First-principles data

With r2SCAN, we obtain for a single O atom inserted into amorphous Ru70Ta30 (in one cell, at the most stable site, with nearby atoms Ta 2.02, Ta 2.07, Ta 2.09, Ru 2.27 Å away) (remark: a most stable site has a host atom moved to another place, and a lower one may have been missed; a learned potential made the glass) a vibrational frequency ν_min of O (lowest of 3 modes, fixed host) of 179 cm⁻¹, an intermediate of the three vibrational eigenfrequencies of the O atom in a static host of 474 cm⁻¹ and a frequency of the highest of three localized O vibrations with the host held fixed of 541 cm⁻¹.